When a Sn_Ga center (site 2 of 4) in monoclinic Ga8Sr3 (C2/m, monoclinic) (1 in 24) is calculated with r2SCAN, the lattice parameter a is 6.340 angstrom, the lattice parameter b is 25.85 angstrom, the lattice parameter c is 4.358 angstrom, the average nearest-neighbor distance at the 3-coordinate dopant site is 2.646 angstrom and the volumetric strain based on volume per atom is 1.212 %.
We ran HSE06 on an Os_Fe center in orthorhombic FeK2C4O4 (Fddd, orthorhombic) (1 in 4) and found that its lattice parameter a is 5.608 angstrom, its lattice parameter b is 11.62 angstrom, its lattice parameter c is 23.70 angstrom, its average nearest-neighbor distance at the 4-coordinate dopant site is 1.880 angstrom and its volumetric strain based on volume per atom is 1.953 %.
When a Mg_In center in B1 indium(III) nitride (25% Mg) is calculated with r2SCAN, the lattice parameter a is 4.590 angstrom, the average nearest-neighbor distance at the 6-coordinate dopant site is 2.295 angstrom and the volumetric strain based on volume per atom is -4.607 %.
We ran r2SCAN on an Au_Cu center in stannite CCdTS (I-42m, tetragonal) (1 in 8) and found that its lattice parameter a is 5.606 angstrom, its lattice parameter c is 10.97 angstrom, its average nearest-neighbor distance at the 4-coordinate dopant site is 2.632 angstrom and its volumetric strain based on volume per atom is 1.710 %.
When a S_Se center (site 2 of 4) in monoclinic SnZrHf2Se8 (P2/m, monoclinic) (1 in 16) is calculated with rVV10, the lattice parameter a is 6.684 angstrom, the lattice parameter b is 3.818 angstrom, the lattice parameter c is 12.32 angstrom, the average nearest-neighbor distance at the 3-coordinate dopant site is 2.653 angstrom and the volumetric strain based on volume per atom is -0.463 %.
When Zn substituting for Ag (site 1 of 2) in Ag2TlAlS4 (I-4) (1 in 8) is calculated with r2SCAN, the lattice parameter a is 5.819 angstrom, the lattice parameter c is 11.00 angstrom, the average nearest-neighbor distance at the 4-coordinate dopant site is 2.349 angstrom and the volumetric strain based on volume per atom is -0.277 %.
We ran r2SCAN on hexagonal GaRh3CaGe (P-6m2, hexagonal) and found that its lattice parameter a is 5.660 angstrom and its lattice parameter c is 3.698 angstrom.
When Fe substituting for Sn in Sc2TiSnN (P4/mmm) (12.5% Fe) is calculated with r2SCAN (remark: doubtful: the cells may be in different spin or electronic states, so their differences needn't come from the stated change), the lattice parameter a is 4.485 angstrom, the lattice parameter c is 4.130 angstrom, the average nearest-neighbor distance at the 12-coordinate dopant site is 3.019 angstrom and the volumetric strain based on volume per atom is -0.147 %.
When a Hg_Cd center in chalcopyrite cadmium tin diphosphide (I-42d, tetragonal) (1 in 8) is calculated with r2SCAN, the lattice parameter a is 5.935 angstrom, the lattice parameter c is 11.59 angstrom, the average nearest-neighbor distance at the 4-coordinate dopant site is 2.573 angstrom and the volumetric strain based on volume per atom is -0.024 %.
We ran HSE06 on a N_O center (1-fold site) in triclinic Sn3PO4F3 (P1, triclinic) (1 in 12) and found that its lattice parameter a is 12.16 angstrom, its lattice parameter c is 4.711 angstrom, its average distance from the dopant site to its nearest neighbor is 1.646 angstrom and its volumetric strain based on volume per atom is -0.271 %.
We ran r2SCAN on a Cr_Sn center in kesterite copper zinc tin selenide (I-4, tetragonal) (12.5% Cr) and found that its lattice parameter a is 5.681 angstrom, its lattice parameter c is 11.35 angstrom, its average nearest-neighbor distance at the 4-coordinate dopant site is 2.414 angstrom and its volumetric strain based on volume per atom is -0.925 %.
We ran r2SCAN on tetragonal NiPt9Ta2 (P4/mmm, tetragonal) and found that its lattice parameter a is 3.941 angstrom and its lattice parameter c is 11.73 angstrom.
We ran r2SCAN on hexagonal Hf3C2Sn (P63/mmc, hexagonal) and found that its lattice parameter a is 3.324 angstrom and its lattice parameter c is 19.70 angstrom. Experimentally, it has a = 3.32, c = 19.61 Å.
When an In_Sc center (site 2 of 2) in orthorhombic AlSc2N3 (Pmmn, orthorhombic) (1 in 16) is calculated with r2SCAN, the lattice parameter a is 3.063 angstrom, the lattice parameter b is 4.430 angstrom, the lattice parameter c is 9.226 angstrom, the average nearest-neighbor distance at the 6-coordinate dopant site is 2.259 angstrom and the volumetric strain based on volume per atom is 0.504 %.
We ran r2SCAN on monoclinic Sn2Cd2As3Sb (C2, monoclinic) and found that its lattice parameter a is 13.71 angstrom, its lattice parameter b is 6.237 angstrom and its lattice parameter c is 6.269 angstrom.
When Mg2NiAg (P4/mmm) is calculated with r2SCAN, the lattice parameter a is 3.079 angstrom and the lattice parameter c is 6.695 angstrom.